Computed values

r2SCAN+rVV10 predicts that BiSb3Te3 (R3m) (temperature: 300) has a 4-phonon to total scattering rate ratio for heat-carrying modes (phonon BTE, r2SCAN, 300 K) of 12.8 % and a phonon MFP at 50% of cumulative κL at 300 K from the Boltzmann transport equation with r2SCAN of 11.5 nm.